Simulation summary

Na2BaPdV2O8 (P-1) by the Bethe-Salpeter equation (on r²SCAN's bands) → Eb^BSE (lowest singlet exciton) 1.568 eV, splitting between the lowest singlet and the lowest bright exciton 1267 meV, energy of the first non-dark singlet exciton relative to the lowest singlet 951 meV, total oscillator strength f_tot of the first bright exciton 0.14 per nm³, polarization-maximized oscillator strength of the lowest bright excitonic transition 0.4 per nm³, exciton singlet–triplet splitting 415.1 meV
CdBeS2 (I-42d) by the Bethe-Salpeter equation (on r²SCAN's bands) → Eb^BSE (lowest singlet exciton) 0.116 eV, splitting between the lowest singlet and the lowest bright exciton 0.000 meV, energy of the first non-dark singlet exciton relative to the lowest singlet 0.000 meV, total oscillator strength f_tot of the first bright exciton 0.23 per nm³, polarization-maximized oscillator strength of the lowest bright excitonic transition 0.7 per nm³, exciton singlet–triplet splitting 9.1 meV
GeTe₂Se₂S₆O₁₈F₆ (P-1) by the Bethe-Salpeter equation (on r²SCAN's bands) → Eb^BSE (lowest singlet exciton) 1.468 eV, splitting between the lowest singlet and the lowest bright exciton 0.000 meV, energy of the first non-dark singlet exciton relative to the lowest singlet 0.000 meV, total oscillator strength f_tot of the first bright exciton 0.22 per nm³, polarization-maximized oscillator strength of the lowest bright excitonic transition 0.7 per nm³, exciton singlet–triplet splitting 1570.9 meV
Mg2GeS4 (Pnma), gap: G0W0 by the Bethe-Salpeter equation (on r²SCAN's bands) → Eb^BSE (lowest singlet exciton) 0.412 eV, splitting between the lowest singlet and the lowest bright exciton 301 meV, energy of the first non-dark singlet exciton relative to the lowest singlet 205 meV, exciton singlet–triplet splitting 182.9 meV
CsScP₂Se₆ (P312), gap: G0W0 by the Bethe-Salpeter equation (on r²SCAN's bands) → Eb^BSE (lowest singlet exciton) 0.688 eV, splitting between the lowest singlet and the lowest bright exciton 96 meV, energy of the first non-dark singlet exciton relative to the lowest singlet 96 meV, total oscillator strength f_tot of the first bright exciton 1.22 per nm³, polarization-maximized oscillator strength of the lowest bright excitonic transition 1.8 per nm³, exciton singlet–triplet splitting 154.5 meV
SnWO₄ (C2/c) by the Bethe-Salpeter equation (on r²SCAN's bands) → Eb^BSE (lowest singlet exciton) 0.375 eV, splitting between the lowest singlet and the lowest bright exciton 0.000 meV, energy of the first non-dark singlet exciton relative to the lowest singlet 0.000 meV, total oscillator strength f_tot of the first bright exciton 2.33 per nm³, polarization-maximized oscillator strength of the lowest bright excitonic transition 7.0 per nm³, exciton singlet–triplet splitting 88.3 meV
SrPbNdCoTi₂O₉ (P3c1) by the Bethe-Salpeter equation (on r²SCAN's bands) → Eb^BSE (lowest singlet exciton) 1.187 eV, exciton singlet–triplet splitting 630.7 meV, energy of the first non-dark singlet exciton relative to the lowest singlet 1082 meV
BaPdP₂O₇ (Pnma) by the Bethe-Salpeter equation (on r²SCAN's bands) → Eb^BSE (lowest singlet exciton) 2.253 eV, energy of the first non-dark singlet exciton relative to the lowest singlet 1454 meV, exciton singlet–triplet splitting 858.8 meV